When Zr2HfSn2Se10 [P3m1] is calculated with r²SCAN+rVV10, the directional harmonic mean hole mass ⟨1/m_h*⟩⁻¹ is 0.312 m0.
We ran PBEsol on rock-salt RbF [Fm-3m] (+2% uniaxial strain along [001], other dimensions held) (remark: doubtful) and found that its directional harmonic mean hole mass ⟨1/m_h*⟩⁻¹ is 2.774 m0.
We ran MS-PBEl on GaInCr2O8 [P-3m1] (remark: doubtful) and found that its directional harmonic mean hole mass ⟨1/m_h*⟩⁻¹ is 3.200 m0.
We ran rSCAN on PbBF5 [Pmn21] and found that its directional harmonic mean hole mass ⟨1/m_h*⟩⁻¹ is 2.427 m0.
When tin dioxide [P63/mmc] is calculated with PBEsol (remark: doubtful), the directional harmonic mean hole mass ⟨1/m_h*⟩⁻¹ is 3.426 m0.
When Hg4PbSeTe4 [Imm2] is calculated with r²SCAN+rVV10, the directional harmonic mean hole mass ⟨1/m_h*⟩⁻¹ is 2.358 m0.
When Li4H16PN3C4O12 [P1] is calculated with r²SCAN+D3(BJ) (remark: doubtful), the directional harmonic mean hole mass ⟨1/m_h*⟩⁻¹ is 6.821 m0.
We ran optB88-vdW on InAlO3 [R3c] (-0.5% biaxial strain in the (0001) plane) and found that its directional harmonic mean hole mass ⟨1/m_h*⟩⁻¹ is 2.479 m0.
When kesterite CZTS (pressurized to 8 GPa) is calculated with PBEsol, the directional harmonic mean hole mass ⟨1/m_h*⟩⁻¹ is 0.234 m0.
When MgPbP2 [I-42d] (+2.4% uniaxial strain along [001]) is calculated with PBEsol, the directional harmonic mean hole mass ⟨1/m_h*⟩⁻¹ is 0.133 m0, the median of the energy distribution of optical transitions is 2.492 eV, the energy relative to the unstrained structure is 1.868 meV/atom and the axial stress under uniaxial loading (tensile positive) is 0.994 GPa.
We ran LDA on AlWO4 [C2/m] (biaxial ε_∥ = +1%, (100) plane) (remark: doubtful) and found that its directional harmonic mean hole mass ⟨1/m_h*⟩⁻¹ is 6.809 m0.
When Bi2OS2 [P4/nmm] (at 2 GPa) is calculated with r²SCAN+D3(BJ), the directional harmonic mean hole mass ⟨1/m_h*⟩⁻¹ is 0.178 m0.
We ran PBEsol on ZnMgSe2 [P3m1] ([0001] axis strained uniaxially by +4.5%) and found that its directional harmonic mean hole mass ⟨1/m_h*⟩⁻¹ is 0.347 m0, its energy relative to the unstrained structure is 11.73 meV/atom and its axial stress under uniaxial loading (tensile positive) is 3.585 GPa.
We ran r2SCAN on strontium hexafluorotitanate [Fm-3m] (remark: doubtful) and found that its directional harmonic mean hole mass ⟨1/m_h*⟩⁻¹ is 6.456 m0.
When Be2SbN3 [Cmc21] is calculated with MVS, the directional harmonic mean hole mass ⟨1/m_h*⟩⁻¹ is 0.618 m0.
We ran PBEsol on InNa2H5 [P4/mmm] and found that its directional harmonic mean hole mass ⟨1/m_h*⟩⁻¹ is 0.687 m0.